DFT results

vanadium interstitial in amorphous Ti47N33O20, relaxed from the largest voids, mean over sites / PBEsol on r2SCAN geometries (remark: the same calculation in r2SCAN missed its lab check; a learned potential made the glass; an estimate, as the glass settled further at some sites; single hops understate the barrier to diffusion) / insertion energy at the transition state of the easiest hop, with respect to bulk V: 1.31 eV
Nb_i in amorphous Ru50Zr50, relaxed from the largest voids, mean over sites / PBEsol on r2SCAN geometries (remark: not checked against measurements; a learned potential made the glass; some hops end in hardly any well) / insertion energy at the transition state of the easiest hop, with respect to bulk Nb: 1.84 eV